| Crystal | Case | Method | Remark | Result |
|---|---|---|---|---|
| Si substituting for Ti at the metastable form of the coincidence interface of C54 TiSi2(001) with N-terminated TiN(111) | one antisite atom per 1.38 nm², matched at 7:19 surface cells, rotated by 4.2°, TiN strained by -3.1% and -3.6%, with a the shortest axis and c the longest | DFT (PBEsol) | the same calculation in r2SCAN missed its lab check; an idealized interface, with no sites tried inside the TiN; the clean interface may be only metastable; the fracture surfaces are metastable; the conductor would break within itself first | ΔW_sep per antisite (Rice–Wang), antisite on the TiN fracture surface, negative if embrittling -4.47 eV |
| substitutional W on Si sites at the WSi2(110)/TaN(0001) interface (tetragonal WSi2, Ta-terminated WC-type TaN) | one antisite atom per 0.71 nm², matched at 4:9 surface cells, rotated by 0.2°, TaN strained by 3.1% and 2.3% | DFT (PBEsol) | the same calculation in r2SCAN missed its lab check; an idealized interface, with no sites tried inside the TaN; the conductor would break within itself first | ΔW_sep per antisite (Rice–Wang), antisite on the TaN fracture surface, negative if embrittling 2.59 eV |